DFT results

Crystal & Space group & Functional & Cell volume per atom [Å³ per atom] \\
\hline
niobium phosphide & Cmcm, orthorhombic & HSE06 & 15.0 \\